Formula & Space group & Method & Result & lab value \\
\hline
GdIn₃ & Pm3̄m & HSE06+D3 & unit cell dimension a 4.543 Å & a = 4.61 Å (AuCu3 type, X-ray diffraction) \\
B₂U & P6/mmm & optB86b-vdW & magnetization M 0.00 μ_B/atom & - \\
skutterudite CeFe₄P₁₂ & - & r2SCAN & unit cell dimension a 7.757 Å & a = 7.792 Å (filled skutterudite, X-ray diffraction) \\
CaZn2P2 & P-3m1 & LAK & ΔEf -0.85 eV atom⁻¹ & - \\